DFT results

Calculations on PbLa3N2 (I4/mmm) with r2SCAN yield a volume of 24.8 Å³/atom.
With r2SCAN, we obtain for Sb3Ga2N5 (I-4m2) a density of states within about 0.2 eV of the Fermi level of 0.188 states/eV per atom.